Calculated properties

| Compound | Space group | System | Theory | Result |
|---|---|---|---|---|
| ordered Ba₀.₅Sr₀.₅WO₄ | I4̄, tetragonal | +1.5% biaxial strain in the (001) plane | GGA-PBEsol | energy difference ΔE with respect to the unstrained lattice 2.124 meV/atom; half-trace of the in-plane stress tensor (compression negative) 1.750 GPa |
| NaNCO | R3m, rhombohedral | +1.6% uniaxial strain along [0001] | DFT-LDA | energy difference ΔE with respect to the unstrained lattice 0.928 meV/atom; σ_uniaxial (tensile > 0) 1.498 GPa |
| RuPdNi2Ge4 | Pm | +1% biaxial strain in the (001) plane | MACE-MPA-0 (machine-learned potential) | energy difference ΔE with respect to the unstrained lattice 1.563 meV/atom; half-trace of the in-plane stress tensor (compression negative) 1.673 GPa |
| Sb₂SeTe₂ | R3m, rhombohedral | -0.8% biaxial strain in the (0001) plane | PBE+D4 | energy difference ΔE with respect to the unstrained lattice 0.938 meV/atom; half-trace of the in-plane stress tensor (compression negative) -0.640 GPa |